{"compound": "ZnO", "space_group": "P42/mnm", "system": "neutral O vacancy, under +3% of biaxial strain in the (001) plane, 32-atom cell", "method": "DFT-PBEsol", "mean outward displacement of first-shell atoms from the defect site [Å]": -0.147, "max. displacement of host atoms [Å]": 0.233}
{"compound": "trigonal ZnSiN2", "space_group": "No. 156", "method": "DFT-PBEsol", "hole eff. mass (directional harmonic avg.) [mₑ]": 0.638, "Voigt–Reuss–Hill shear modulus [GPa]": 94.94, "Young's modulus (Voigt–Reuss–Hill average) [GPa]": 243.3, "elastic stiffness coefficient c11 [GPa]": 321.7, "elastic stiffness coefficient c12 [GPa]": 126.7}